Computed values

Task: estimate the DFT-r2SCAN result for CrVH<sub>3</sub> (space group P4/nmm, tetragonal).
Answer: calculated VBM–CBM gap 0.00 eV